With r2SCAN+rVV10, we obtain for amorphous HfO2 with 6.7 OH per nm², after replacing 0.8 OH per nm² by Br (1.20 nm² cell) (remark: from a provisional projection; one patch of a glass that a learned potential made) a mean Br-Hf ICOHP for added bromine bonded to 1 Hf of -3.69 eV and a mean ICOBI per Br–Hf bond, added Br with 1 Hf neighbours of 0.64.